Compound; Case; Theory; Remark; Harmonic wavenumber [cm-1]; Anharmonic wavenumber (Morse estimate) [cm-1]; Harmonic wavenumber with D in place of H [cm-1]
(101) surface of α-cristobalite SiO2 with 4.9 Q³ silanols/nm²; "band of the O-H stretch of OH bonded to Hf (the highest in wavenumber of 3 such; one mode per cell) at the reacting site before the step Hf-O-H* + ZnEt2 → Hf-O-ZnEt* + C2H6 (earlier: HfCl4 binds at O-H and loses Cl as HCl, then H2O replaces the grafted group's Cl with OH, releasing HCl (three times)), cell area 1.6 nm²"; r2SCAN+rVV10; such values missed their lab check in r2SCAN+rVV10; 3928; 3743; 2864